{"formula": "AlBN2", "case": "sheet", "xc": "GGA-PBEsol", "mean in-plane Young's modulus of the sheet [N/m]": 147.4}
{"formula": "SbNbC2", "case": "sheet", "xc": "rev-vdW-DF2", "mean in-plane Young's modulus of the sheet [N/m]": 125.1}
{"formula": "molybdenum disulphide", "case": "sheet", "xc": "GGA-PBE", "mean in-plane Young's modulus of the sheet [N/m]": 124.3}
{"formula": "CdO", "case": "sheet", "xc": "RPBE", "mean in-plane Young's modulus of the sheet [N/m]": 76.36}
{"formula": "potassium fluoride", "case": "sheet", "xc": "CHGNet 0.3.0 (machine-learned potential)", "mean in-plane Young's modulus of the sheet [N/m]": 24.91}
{"formula": "hafnium diselenide", "case": "sheet", "xc": "PET-OMAD-S (machine-learned potential)", "mean in-plane Young's modulus of the sheet [N/m]": 59.71}
{"formula": "LiO4Cl", "case": "sheet", "xc": "LDA", "mean in-plane Young's modulus of the sheet [N/m]": 23.26}
{"formula": "ReSSe", "case": "sheet", "xc": "CHGNet 0.3.0 (machine-learned potential)", "mean in-plane Young's modulus of the sheet [N/m]": 40.55}